MoNiP in #189; DFT (PBEsol); density of states within about 0.4 eV of the Fermi level: 0.655 states/eV per atom
Ge7C in #215, neutral C self-interstitial, calculated in a cell of 32 atoms; DFT (PBE); density of states within about 0.4 eV of the Fermi level: 0.222 states/eV per atom
HfTaZrN3 in #156; DFT (PBEsol); density of states within about 0.4 eV of the Fermi level: 0.342 states/eV per atom
B2 nickel monoaluminide; DFT (r2SCAN); density of states within about 0.4 eV of the Fermi level: 0.429 states/eV per atom